DFT results

compound, symmetry, system, theory, result
SnMgKSbO6(0001) slab, "P-3, #147", -, r²SCAN+rVV10, ionization potential (IP) 3.66 eV
MoCd8Hg2LiS12, "P1, #1", -, HSE, calculated band gap 0.79 eV
ReBe3O3N2H, "Pm, #6", -, r²SCAN+rVV10, density 6.28 g/cm³; formation energy with respect to competing phases 22 meV atom⁻¹; cohesive energy of the solid 5.92 eV/atom
magnesium cadmium oxide (MgCd4O5), "I4/m, #87", (001) slab, r²SCAN, surface energy σ 0.78 J m⁻²
SnP2S7, "C2, #5", -, HSE06+D3, calculated band gap 2.51 eV
Si16C15N, "Pm, #6", -, "r²SCAN, at 300 K", "m*_DOS,e 0.63 m_0; valence-band DOS effective mass 1.16 m_0"
praseodymium platinum antimonide (PrPtSb), "P-6m2, #187", (10-12) slab, r²SCAN, surface energy σ 1.04 J m⁻²
Mn6AlSi, P4/mmm, (110) surface, r²SCAN, surface energy σ 2.07 J m⁻²